First-principles data

Compound & Symmetry & System & Theory & Remark & Ru-rich equilibrium activation enthalpy of diffusion via V_Ru, with its most stable site as the zero of energy [eV] & Equilibrium activation energy for diffusion by the Al vacancy mechanism, relative to its most stable site (Ru-rich limit) [eV] & Equilibrium activation energy for diffusion by the Ru vacancy mechanism, relative to its most stable site (Al-rich limit) [eV] & Al-rich equilibrium activation enthalpy of diffusion via V_Al, with its most stable site as the zero of energy [eV] \\
\hline
cubic AlRu & No. 221 & Fe dissolved, chemical-potential range limited by precipitation of the pure elements or by vacancies forming spontaneously, without other compounds as competing phases & PBEsol on r2SCAN geometries & the same calculation in r2SCAN missed its lab check; this route is in doubt & 4.57 & 6.57 & 2.81 & 9.83 \\